r²SCAN+rVV10 run on hexagonal MoTe2 (0001)/As2SO6 (001) finished: work per unit area to separate the interface into two free surfaces = 0.24 J m⁻², shortest interatomic distance across the interface = 3.37 Å, interfacial dipole shift = 0.06 eV
r²SCAN+rVV10 run on FeSn2 (110)/RuO2 (101) finished: work per unit area to separate the interface into two free surfaces = 1.96 J m⁻², shortest interatomic distance across the interface = 1.86 Å, V_CPD = -0.86 eV